[LAK] Bi2Br2ClI3, ultrathin sheet (remark: doubtful: it includes the strain energy of another functional's geometry): energy of mixing from Bi2Br3I3 and Bi2Cl3I3 as such sheets = -0.092 meV/atom